Simulation summary

| crystal | system | theory | remark | net Mo growth per cycle (400 °C) [atoms/nm²] |
|---|---|---|---|---|
| thermal ALD of Mo on Mo(110) from MoH2(EtCp)2, then O2, then H2 | doses: 10 Pa for 2 s then 100 Pa for 10 s then 100 Pa for 10 s, with 5 s purges | a mean-field microkinetic model on rev-vdW-DF2 (worse than guessing on published processes) | this model missed its lab check; the precursor already loosens a ligand as it lands; the model has no sink for the precursor's carbon, so any that stays limits growth; saturation is unsure, as dense layers rebuild the surface; self-limited growth | 1.5 |